Computed values

- K₂ZnSiS₄ in No. 82: r2SCAN energy of formation -1.2 eV/atom
- Sb₂O₂Se in No. 139: SCAN (remark: doubtful: the gap is so narrow that the bands may be inverted) hole mass (harmonic mean over directions) 0.454 m_e
- NbPt₂ in No. 71: WC density of states within about 0.2 eV of the Fermi level 0.548 states/eV per atom, mean Fermi velocity 6.129 10⁵ m/s
- Fe₂Pd₃Cu in No. 123: PBEsol+DMFT largest lasting moment of a d shell in the paramagnet 2.836 μB, largest instantaneous moment of a d shell 2.968 μB
- CdZnSeTe in No. 9: HSE06 calculated band gap 1.7 eV
- Ta₂NbV₂N₅ in No. 156: PBEsol elastic constant C33 865.8 GPa, elastic constant C44 245.8 GPa, Poisson's ratio (Hill average) 0.212, longitudinal speed of sound in a polycrystal 7.986 km/s, transverse speed of sound in a polycrystal 4.826 km/s, elastic Debye temperature 742.4 K
- V7Ir in I4/mmm: PET-OMat-S (machine-learned potential) bulk modulus 203 GPa
- In3Al2P3As2 in R3m: PBE0 (remark: without LO-TO splitting) top optical phonon 443 cm-1